Simulation summary

AlIn₂Sb₂As (No. 156), (112̄0) face, 8.9 Å slab / GGA-PBE / ionization energy 4.7 eV
AlN (F-43m) / HSE06@PBE / calculated largest eigenvalue gap in the neighborhood of the Fermi level 4.610 eV / calculated electronic gap between occupied and empty levels 4.610 eV; vs measured: band gap 5.4 eV (zincblende, 0 K)